compound; system; method; remark; result
gas-phase ion-pair formation e⁻ + AlMe2 → AlMe⁺ + CH3⁻ + e⁻; -; r²SCAN-D4//ωB97X-D3(BJ); not checked against measurements; thermodynamic threshold (T = 0 K) 9.69 eV
gaseous NS; name: nitrogen monosulfide; binary-encounter-Bethe (BEB) theory on Hartree-Fock orbitals with an ωB97M-V threshold; not checked against measurements; "total ionisation cross section σ_ion for 70 eV electrons 4.65 Å²; total ionisation cross section σ_ion for 100 eV electrons 4.52 Å²; total ionisation cross section σ_ion for 200 eV electrons 3.58 Å²; total ionisation cross section σ_ion for 500 eV electrons 2.09 Å²; total ionisation cross section σ_ion for 1000 eV electrons 1.27 Å²"
gaseous SiBr(NMe2)⁻; doublet, anion of: bromo(dimethylamido)silicon; ωB97X-D3(BJ); -; zero-point energy 2.255 eV
free pair of neutral niobium and tungsten atoms; lowest state found, head-on (180° c.m. scattering), c.m. energies; scalar-relativistic r²SCAN; not checked against measurements; "r_min(E = 300 eV) 0.935 Å; r_min(E = 1000 eV) 0.706 Å; r_min(E = 3000 eV) 0.521 Å"